DFT results

Hf2ZrTiO8 (C222) by HSE (remark: doubtful: it includes the strain energy of another functional's geometry) -> energy of mixing from HfZrO4 and HfTiO4 in the I-4m2 structure 5.007 meV/atom